DFT results

According to r²SCAN-D4/SMD//B3LYP-D4 with no outer waters, the aqueous equilibrium [Ag(H2O)5]⁺ + C3H4N2 ⇌ [Ag(C3H4N2)(H2O)3]⁺ + 2 H2O (ligand, in any protonation state: pyrazole) (remark: the same calculation in ωB97M-V/SMD missed its lab check; the method's mean absolute error on like measurements is 8.8 log units; a structure keeps a stray imaginary mode) has a log10 of the binding constant at 25 °C of 3.6.
According to r²SCAN-D4/SMD//B3LYP-D4 with 12 explicit outer waters, the reaction [Au(H2O)2]⁺ + I⁻ ⇌ [AuI(H2O)] + H2O in aqueous solution (remark: the same calculation in ωB97M-V/SMD missed its lab check; the method's mean absolute error on like measurements is 1.9 log units) has a log10 of the binding constant at 25 °C of 10.3.
At the LC-ωPBE-D3(BJ)/SMD//B3LYP-D4 with no outer waters level, the reaction [Zn(C6H4O2)(H2O)4] + C6H4O2²⁻ ⇌ [Zn(C6H4O2)2]²⁻ + 4 H2O in aqueous solution (ligand, in any protonation state: catecholate) (remark: the same calculation in ωB97M-V/SMD missed its lab check; the method's mean absolute error on like measurements is 8.8 log units) shows a log10 of the binding constant at 25 °C of 26.3.
According to ωB97M-V/SMD//B3LYP-D4 with no outer waters, the complexation reaction [CoCl3(H2O)3] + Cl⁻ ⇌ [CoCl4(H2O)2]⁻ + H2O in aqueous solution (remark: this method missed its lab check; the method's mean absolute error on like measurements is 8.1 log units; a closed shell was kept, though an open one is lower; a structure keeps a stray imaginary mode) has a log10 of the binding constant at 25 °C of 4.0 and a standard Gibbs energy of reaction at 25 °C of -22.7 kJ/mol.
At the ωB97M-V/C-PCM//B3LYP-D4 with no outer waters level, the formation of the neutral complex [Cu(C3H2O4)(H2O)3] from [Cu(H2O)6]²⁺ and C3H2O4²⁻ with release of 3 H2O in aqueous solution (ligand, in any protonation state: malonate) (remark: the same calculation in ωB97M-V/SMD missed its lab check) shows a log10 of the binding constant at 25 °C of 25.6.
At the LC-ωPBE-D3(BJ)/SMD//B3LYP-D4 with no outer waters level, coordination of the CH2N5⁻ anion to [Ni(CH2N5)(H2O)5]⁺ in water to yield neutral [Ni(CH2N5)2(H2O)4] and release one H2O (ligand, in any protonation state: 5-aminotetrazolate) (remark: the same calculation in ωB97M-V/SMD missed its lab check; the method's mean absolute error on like measurements is 8.8 log units) shows a log10 of the binding constant at 25 °C of 6.7.
According to DLPNO-CCSD(T)/CBS//B3LYP-D4 plus ωB97M-V/SMD solvation with no outer waters, the displacement of 5 H2O from aqueous [Bi(H2O)8]³⁺ by one C6H4O2²⁻ ion to form [Bi(C6H4O2)(H2O)3]⁺ (ligand, in any protonation state: catecholate) (remark: the same calculation in ωB97M-V/SMD missed its lab check; the method's mean absolute error on like measurements is 9.5 log units) has a log10 of the binding constant at 25 °C of 48.2.
According to PBE0-D3(BJ)/SMD//B3LYP-D4 with 12 explicit outer waters, [Fe(H2O)6]^3+ + C7H5N2^- <=> [Fe(C7H6N2)(OH)(H2O)4]^2+ + H2O (aqueous) (ligand, in any protonation state: benzimidazole) (remark: the same calculation in ωB97M-V/SMD missed its lab check; the method's mean absolute error on like measurements is 2.2 log units) has a log10 of the binding constant at 25 °C of 13.8.
At the ωB97M-V/SMD//B3LYP-D4 with 12 explicit outer waters plus a DLPNO-CCSD(T) correction found without them level, the reaction [Al(H2O)6]³⁺ + C3H6NO3⁻ ⇌ [Al(C3H6NO3)(H2O)4]²⁺ + 2 H2O in aqueous solution (ligand, in any protonation state: L-serinate) (remark: the same calculation in ωB97M-V/SMD missed its lab check; the method's mean absolute error on like measurements is 2.3 log units) shows a log10 of the binding constant at 25 °C of 7.4.
At the LC-ωPBE-D3(BJ)/SMD//B3LYP-D4 with no outer waters level, the aqueous equilibrium [MoF4(H2O)2] + F⁻ ⇌ [MoF5(H2O)]⁻ + H2O (remark: the same calculation in ωB97M-V/SMD missed its lab check; the method's mean absolute error on like measurements is 8.8 log units; a structure keeps a stray imaginary mode) shows a log10 of the binding constant at 25 °C of 18.1.
At the ωB97M-V/SMD//B3LYP-D4 with no outer waters level, the displacement of H2O from [InCl4(H2O)2]⁻ by Cl⁻ to form [InCl5(H2O)]²⁻ in water (remark: this method missed its lab check; the method's mean absolute error on like measurements is 8.1 log units) shows a log10 of the binding constant at 25 °C of 2.3 and a standard Gibbs energy of reaction at 25 °C of -13.3 kJ/mol.
At the r²SCAN-D4/SMD//B3LYP-D4 with no outer waters level, the aqueous equilibrium [LaCl(H2O)7]²⁺ + Cl⁻ ⇌ [LaCl2(H2O)7]⁺ (remark: the same calculation in ωB97M-V/SMD missed its lab check; the method's mean absolute error on like measurements is 8.8 log units) shows a log10 of the binding constant at 25 °C of 5.1.
According to ωB97M-V/SMD//B3LYP-D4 with 12 explicit outer waters, the aqueous complexation reaction [Fe(H2O)6]2+ + C2H3N3 = [Fe(C2H3N3)(H2O)5]2+ + H2O (ligand, in any protonation state: 1,2,4-triazole) (remark: this method missed its lab check; the method's mean absolute error on like measurements is 1.8 log units) has a log10 of the binding constant at 25 °C of 3.7 and a standard Gibbs energy of reaction at 25 °C of -21.0 kJ/mol.
At the PBE0-D3(BJ)/SMD//B3LYP-D4 with no outer waters level, the aqueous equilibrium [Ru(H2O)6]³⁺ + CN⁻ ⇌ [Ru(CN)(H2O)5]²⁺ + H2O (ligand, in any protonation state: cyanide) (remark: the same calculation in ωB97M-V/SMD missed its lab check; the method's mean absolute error on like measurements is 8.8 log units) shows a log10 of the binding constant at 25 °C of 30.5.
According to LC-ωPBE-D3(BJ)/SMD//B3LYP-D4 with no outer waters, the aqueous equilibrium [SnF2(H2O)] + F⁻ ⇌ [SnF3]⁻ + H2O (remark: the same calculation in ωB97M-V/SMD missed its lab check; the method's mean absolute error on like measurements is 8.8 log units) has a log10 of the binding constant at 25 °C of 16.5.
According to r²SCAN-D4/SMD//B3LYP-D4 with no outer waters, the aqueous equilibrium [Zn(H2O)6]²⁺ + P2O7⁴⁻ ⇌ [Zn(P2O7)(H2O)4]²⁻ + 2 H2O (ligand, in any protonation state: pyrophosphate) (remark: the same calculation in ωB97M-V/SMD missed its lab check; the method's mean absolute error on like measurements is 8.8 log units) has a log10 of the binding constant at 25 °C of 28.8.
At the r²SCAN-D4/SMD//B3LYP-D4 with 12 explicit outer waters level, the aqueous equilibrium [La(H2O)9]³⁺ + C6H5O7³⁻ ⇌ [La(C6H5O7)(H2O)6] + 3 H2O (ligand, in any protonation state: citrate) (remark: the same calculation in ωB97M-V/SMD missed its lab check; the method's mean absolute error on like measurements is 1.9 log units) shows a log10 of the binding constant at 25 °C of 11.5.
At the r²SCAN-D4/SMD//B3LYP-D4 with no outer waters level, aqueous complex formation ([Ru(CH3N5)(OH)(H2O)4]^2+ + CH2N5^- = [Ru(CH3N5)2(OH)2(H2O)2]^+ + H2O) (ligand, in any protonation state: 5-aminotetrazolate) (remark: the same calculation in ωB97M-V/SMD missed its lab check; the method's mean absolute error on like measurements is 8.8 log units) shows a log10 of the binding constant at 25 °C of 18.0.
At the ωB97M-V/C-PCM//B3LYP-D4 with no outer waters level, the addition of one CH3S⁻ ligand to [Cu(H2O)4]⁺ in water to form neutral [Cu(CH3S)(H2O)2] with loss of 2 H2O (ligand, in any protonation state: methanethiolate) (remark: the same calculation in ωB97M-V/SMD missed its lab check) shows a log10 of the binding constant at 25 °C of 16.8.
At the ωB97M-V/C-PCM//B3LYP-D4 with no outer waters level, the aqueous equilibrium [La(H2O)9]³⁺ + C5H7O2⁻ ⇌ [La(C5H7O2)(H2O)7]²⁺ + 2 H2O (ligand, in any protonation state: acetylacetonate) (remark: the same calculation in ωB97M-V/SMD missed its lab check) shows a log10 of the binding constant at 25 °C of 19.7.
According to r²SCAN-D4/SMD//B3LYP-D4 with no outer waters, the aqueous equilibrium [Fe(CN)4(H2O)2]²⁻ + CN⁻ ⇌ [Fe(CN)5(H2O)]³⁻ + H2O (ligand, in any protonation state: cyanide) (remark: the same calculation in ωB97M-V/SMD missed its lab check; the method's mean absolute error on like measurements is 8.8 log units; a species may have a lower form) has a log10 of the binding constant at 25 °C of 13.4.
At the r²SCAN-D4/SMD//B3LYP-D4 with no outer waters level, the aqueous equilibrium [Ca(H2O)9]²⁺ + C2H4O7P2⁴⁻ ⇌ [Ca(C2H4O7P2)(H2O)4]²⁻ + 5 H2O (ligand, in any protonation state: 1-hydroxyethane-1,1-diphosphonate) (remark: the same calculation in ωB97M-V/SMD missed its lab check; the method's mean absolute error on like measurements is 8.8 log units) shows a log10 of the binding constant at 25 °C of 25.5.
At the ωB97M-V/C-PCM//B3LYP-D4 with no outer waters level, aqueous complex formation ([Mg(H2O)6]^2+ + C2H3O2^- = [Mg(C2H3O2)(H2O)5]^+ + H2O) (ligand, in any protonation state: acetate) (remark: the same calculation in ωB97M-V/SMD missed its lab check) shows a log10 of the binding constant at 25 °C of 11.1.
At the LC-ωPBE-D3(BJ)/SMD//B3LYP-D4 with no outer waters level, the aqueous-phase ligand substitution [Hg(H2O)6]²⁺ + C2H2N3⁻ → [Hg(C2H3N3)(OH)(H2O)]⁺ + 4 H2O (ligand, in any protonation state: 1,2,4-triazole) (remark: the same calculation in ωB97M-V/SMD missed its lab check; the method's mean absolute error on like measurements is 8.8 log units) shows a log10 of the binding constant at 25 °C of 27.2.